crystal	symmetry	system	functional	volume [Å³ per atom]
CeAgCuGe2	I-4m2	(001) in-plane biaxial strain of +1%	PET-OMat-S (machine-learned potential)	19
In4AlGa3N7As	Pm	-	DFT-PBE	15
Ba2ZrSnO6	P4/mmm	-	DFT-PBEsol	14
B2 MgLi	Pm-3m	-	DFT-PBEsol	20